First-principles data

Compound & Case & Method & Median mean free path Λ of thermal energy carriers [nm] & Median vg (heat carriers) [km s⁻¹] & τ_median of heat-conducting phonons [ps] \\
\hline
double perovskite Ba2NiMoO6 & temp. 600 K & r²SCAN+U & 13 & 3.0 & 4.6 \\